DFT results

r2SCAN+rVV10 predicts that monolayer ZrSSe on monolayer SnS₂, S-Zr-Se from the bottom, in AbC CbA stacking (stacking listed bottom to top, anions in uppercase, layers strained to a common in-plane lattice constant) (remark: not checked against measurements) has a total energy relative to the AbC AcB stacking of 62.58 meV per unit cell, an interlayer gap Δz between the interfacial atomic planes of 3.657 Å and an electrostatic potential difference (vacuum above minus vacuum below) of -125.0 mV. rev-vdW-DF2 gives HfSSe over ZrS₂ (Se, Hf and S planes from the bottom up) at the AbC AcB/AbC BaC midpoint stacking (stacking listed bottom to top, anions in uppercase, layers strained to a common in-plane lattice constant) (remark: not checked against measurements; sensitive to the choice of valence shells) a total energy relative to the AbC AcB stacking of 15.01 meV per unit cell and an interlayer gap Δz between the interfacial atomic planes of 3.134 Å.